According to SOGGA11, Cs$_2$NaTiCl$_6$ (space group Fm$\bar{3}$m) (at 6 GPa) has a spin polarization ratio near the Fermi energy of 100 % and a maximum site-projected spin moment of 0.861 Bohr magnetons. According to vdW-DF2, TlNbO4 (space group P2/c) (on the lattice of InNbO4) has an electron effective mass of 0.86 mₑ. At the PBEsol+SOC level, SrMnSO$_6$ (space group P312) shows a maximum site-projected spin moment of 2.634 Bohr magnetons and a maximum absolute m$_{orb}$ over all atomic sites of 0.019 Bohr magnetons. At the SevenNet-0 (machine-learned potential) level, SiGe3N4O2 (space group P1) (+1.5% biaxial strain in the (001) plane) shows a strain-induced change in total energy of 3.725 meV per atom and a mean in-plane normal stress in the tension-positive convention of 2.894 GPa. At the DFT (PBEsol) level, TaPt$_2$Se$_4$STe (space group Cm) shows an atomic volume of 21.4 Å³/atom. According to MACE-MPA-0 (machine-learned potential), HgB$_2$GeO$_6$ (space group R$\bar{3}$) has a lowest optical phonon frequency at Γ (imaginary shown as negative) of 100.5 cm^-1. According to MACE-MPA-0 (machine-learned potential), Ca2Au2Ga3Al (space group Cm) (+1.2% uniaxial strain along [100]) has a strain-induced change in total energy of 0.804 meV per atom and a uniaxial stress (+ tensile, − compressive) of 1.056 GPa. According to PBEsol+DMFT, Ba$_2$CaRuO$_6$ (space group I4/m) (remark: not the ground state) has a largest long-lived d-shell local moment in the paramagnetic state of 1.407 Bohr magnetons, a max. d-shell μ$_{inst}$ of 2.089 Bohr magnetons and a quasiparticle mass enhancement of 2.188. According to rMS-RPBEl, MnPtNi$_2$ (space group P4/mmm) (remark: doubtful: it includes the strain energy of another functional's geometry) has a formation energy from the elements of -0.33 eV per atom. At the PBEsol+D3(BJ) level, CdMgSe$_2$ (space group P3m1) shows a calculated band-gap energy of 1.16 eV. According to r2SCAN meta-GGA, K2In2S3Te (space group C2) (remark: without LO-TO splitting) has a highest Γ-point phonon frequency of 340 cm^-1. According to SevenNet-l3i5 (machine-learned potential), Mn$_4$FeAl$_2$O (space group P$\bar{3}$m1) (remark: doubtful: it relaxed to a cell whose proportions differ from the given one's by over 8%; without LO-TO splitting) has a highest Γ-point phonon frequency of 665 cm^-1.